First-principles data

Within scalar-relativistic r2SCAN, an isolated neutral Be–Ag atom pair (lowest state identified, spin-unrestricted SCF) is found to have a S² expectation value at an internuclear distance of 0.9 Å of 0.76, a S² expectation value at an internuclear distance of 1 Å of 0.76, a S² expectation value at an internuclear distance of 1.1 Å of 0.77, a S² expectation value at an internuclear distance of 1.2 Å of 0.77, a S² expectation value at an internuclear distance of 1.3 Å of 0.77 and a S² expectation value at an internuclear distance of 1.4 Å of 0.77. Within r2SCAN+rVV10, HfO₂ in the tetragonal P42/nmc phase with 6.25% titanium substitution on the cation sublattice (coherent with the (001) plane of the polar phase at -2% biaxial strain, in its own most stable orientation, one SQS supercell (Hf₃₀Ti₂O₆₄)) (remark: the tetragonal cell is distorted, and is tetragonal only on average) is found to have a V per cation of 32.80 Å^3 and a (σxx + σyy)/2 with z along the plane normal, tensile positive of -5.6 GPa.